compound  symmetry  case  method  remark  surface formation energy [J m-2]
MnFe<sub>4</sub> (013) surface  Fmmm  -  r²SCAN  -  2.12
wurtzite CdTe (21-30) surface  P6<sub>3</sub>mc  -  r²SCAN  -  0.24
KWSbO<sub>6</sub> (013) surface  Ima2  -  r²SCAN  perhaps lowered by a distortion  0.99
Mo3Si4  I4/mmm  (001) surface  r²SCAN  -  2.36
RbBiS2  R-3m  (10-11) surface  r2SCAN+rVV10  -  0.42
Mn<sub>13</sub>Fe<sub>3</sub> (031) surface  Amm2  -  r²SCAN  -  1.96
La<sub>3</sub>Ta<sub>2</sub>N<sub>6</sub> (102) surface  I4/mmm  -  r²SCAN  -  1.45
Sr3Ga2O6  I4/mmm  (110) surface  r²SCAN  -  1.05
Ga<sub>2</sub>Al<sub>4</sub>O<sub>9</sub> (0001) surface  P-3c1  -  r²SCAN  -  1.52
TlSe-type In<sub>0.5</sub>Ga<sub>0.5</sub>Se (100) surface  -  -  r2SCAN+rVV10  perhaps lowered by a distortion  0.32
stannite Cu<sub>2</sub>ZnSiTe<sub>4</sub> (102) surface  I-42m  -  r2SCAN+rVV10  -  0.53
SrP (10-11) surface  P-62m  -  r2SCAN+rVV10  may be polar  0.94
Y3Ni2Si2  Pbcm  (111) surface  r²SCAN  -  1.40
TlLaS2  R-3m  (0001) surface  r²SCAN  -  0.17
CrCeN₂(001)  Pnma  -  r²SCAN  may be polar  2.03
half-Heusler LiMgP (100) surface  -  -  r²SCAN  -  0.09
YNi<sub>5</sub>Ga<sub>7</sub> (001) surface  Imm2  alternate slab termination, spin-restricted  r²SCAN  -  1.36
La3Th3Si4  Amm2  (012) surface  r²SCAN  -  1.17
Zn2TeS  I-42d  (110) surface  r²SCAN  -  0.38
Ti<sub>3</sub>SnO<sub>8</sub> (100) surface  Cmmm  -  r2SCAN+U+rVV10  -  0.98
Cr<sub>2</sub>Rh<sub>5</sub> (110) surface  C2/c  -  r²SCAN  -  2.45
Sr<sub>2</sub>RuNbO<sub>6</sub> (110) surface  I4/m  -  r²SCAN  -  1.31
MgSiAsP  I212121  (013) surface  r²SCAN  -  0.86
ZnGeAsP (110) surface  I2<sub>1</sub>2<sub>1</sub>2<sub>1</sub>  -  r²SCAN  -  0.79